Compound  Symmetry  Method  Result
Sc5HfIn2  Pbam  DFT-r2SCAN  shortest Sc–Hf bond length 3.16 Å; shortest Sc–In bond length 3.16 Å; shortest Sc–Sc distance 3.18 Å
GeRh$_3$Sc$_4$  No. 47  DFT-r2SCAN  (ρλ)_max (worst transport axis) 17.9 ×10⁻¹⁶ Ω m²